According to DD-PBE0, oxygen vacancy (V_O) in amorphous indium zinc oxide with In:Zn = 1:5 (mean over sites) (remark: a learned potential made the glass; not checked against measurements; some of its traps are shallow in r2SCAN, and may ionise in a larger cell) has a (0/2+) level's depth below the conduction band minimum of -0.11 eV and a thermodynamic transition level ε(+2/0) measured downwards from the CBM, after any downhill hop in each charge state of -0.19 eV. According to HISS, interstitial H in amorphous In-Al-Zn oxide (In:Al:Zn = 3:1:2) (154-atom sample no. 3) (remark: a learned potential made the glass; not checked against measurements) has an energy below the CB edge at which the formation energies of the most stable +1 site and the most stable -1 site cross (hydride only for charge -1) of -0.66 eV and an Ec − E(+1/-1), lowest-energy site for each charge state of -0.45 eV. At the HSE06 (relaxed in HSE06) level, interstitial H in non-crystalline In-W oxide of metal ratio In:W = 14:1 (mean over sites) (remark: a learned potential made the glass; not checked against measurements; the RPA puts such levels lower in energy; single trapped electrons weren't searched, and may be lower in hybrids) shows an Ec − E(+1/-1) (q = -1: hydride only) of -1.12 eV. At the r2SCAN level, an O vacancy holding one H in amorphous Sn-Zn oxide (Sn:Zn = 1:2) (mean over sites) (remark: a learned potential made the glass; not checked against measurements; the RPA puts such levels lower in energy; some of its traps are shallow in r2SCAN, and may ionise in a larger cell) shows a (-/+) level's depth below the conduction band minimum of -0.71 eV and a thermodynamic transition level ε(+1/-1) measured downwards from the CBM, after any downhill hop in each charge state of -0.82 eV. At the HSE06 (relaxed in HSE06) level, N-doped amorphous Ga-Zn-O (one N_O, Ga:Zn = 2:1) (mean over sites) (remark: a learned potential made the glass; not checked against measurements, and a related check on crystals missed) shows a (0/+) level's depth below the conduction band minimum of 1.50 eV, a (-/0) level's depth below the conduction band minimum of 1.41 eV, a (-/+) level relative to the valence band maximum of 1.66 eV, a (0/+) level relative to the valence band maximum of 1.62 eV and a (-/0) level relative to the valence band maximum of 1.70 eV. At the HSE06 level, an interstitial O2 molecule in amorphous In-Ga-Zn oxide (In:Ga:Zn = 3:1:2) (at a site beside a void where it rests at charge 0 as a triplet O2 molecule, with O bonded to Zn at 2.27 Å, and O bonded to Zn at 2.13 Å) (remark: a learned potential made the glass; not checked against measurements, and a related check on crystals missed; one site in one model; includes a lasting rearrangement of the glass) shows a (2-/-) level's depth below the conduction band minimum of 0.25 eV. At the HSE06 (relaxed in HSE06) level, oxygen interstitial (O_i) in amorphous InGaZnO4 (at a site where it rests at charge 0 as a peroxide ion, with O bonded to Ga at 1.95 Å, Ga at 2.16 Å, and O bonded to Zn at 1.99 Å, Ga at 2.03 Å) (remark: a learned potential made the glass; not checked against measurements, and a related check on crystals missed; one site in one model; includes a lasting rearrangement of the glass) shows a (-/0) level's depth below the conduction band minimum of -0.11 eV. At the r2SCAN level, N-doped amorphous Ga-Zn-O (one N_O, Ga:Zn = 1:1) (at an O site originally bonded to Ga at 1.85 Å, Ga at 1.89 Å, Zn at 1.97 Å) (remark: a learned potential made the glass; not checked against measurements, and a related check on crystals missed; a single hole may be bound too weakly; one site in one model; includes a lasting rearrangement of the glass) shows a (-/0) level's depth below the conduction band minimum of 1.28 eV and a (-/0) level relative to the valence band maximum of 0.33 eV. At the r2SCAN level, oxygen interstitial (O_i) in a-In-Ga-Zn-O with In:Ga:Zn = 4:1:1 (at a site where it rests at charge 0 as a peroxide ion, with O bonded to Zn at 2.08 Å, In at 2.16 Å, and O bonded to In at 2.18 Å, In at 2.31 Å, Zn at 2.36 Å) (remark: a learned potential made the glass; not checked against measurements, and a related check on crystals missed; a single hole may be bound too weakly; one site in one model) shows a (2-/-) level's depth below the conduction band minimum of 0.81 eV and a (2-/-) level relative to the valence band maximum of 0.34 eV. At the DD-RSH-CAM level, a chlorine atom occupying an oxygen lattice site (Cl_{O}) in B-niobium(V) oxide (space group C2/c) (on the 8f site with 2 Nb neighbours at a mean 1.94 Å) (remark: a lower state may be missing; this method missed its lab check) shows a (0/+) level's depth below the conduction band minimum of 0.79 eV and a (-/0) level's depth below the conduction band minimum of 0.24 eV. At the HSE06 level, an interstitial O2 molecule in amorphous In-Ga-Zn oxide (In:Ga:Zn = 1:4:1) (mean over sites beside voids) (remark: a learned potential made the glass; not checked against measurements, and a related check on crystals missed) shows a (2-/0) level's depth below the conduction band minimum of 0.77 eV, a (-/0) level's depth below the conduction band minimum of 0.84 eV and a (2-/-) level's depth below the conduction band minimum of 0.71 eV. According to r2SCAN, an interstitially incorporated O2 molecule in amorphous indium-zinc oxide (In:Zn molar ratio of 1:1) (at a site beside a void where it rests at charge 0 as a triplet O2 molecule, with O bonded to no metal, and O bonded to In at 2.41 Å, In at 2.62 Å) (remark: a learned potential made the glass; not checked against measurements, and a related check on crystals missed; one site in one model) has a (-/0) level's depth below the conduction band minimum of 0.54 eV.